| crystal | symmetry | case | functional | calculated HOMO-LUMO gap [eV] |
|---|---|---|---|---|
| tetragonal TaAs | I4₁md | substitutional Ca impurity at the Ta site, site fraction 1/18 | DFT-HSE06 | 0.000 |
| Cu2CdSnTe4 | I-42m | Tl substituting for Cd, 1 in 5 | WC | 0.000 |
| triclinic Hg₆SSe₅ | P1 | - | DFT-HSE06 | 0.000 |
| Ga3Al2As2Sb3 | I-4m2 | Si substituting for Ga (next to 4 Sb), 1 in 9 | WC | 0.000 |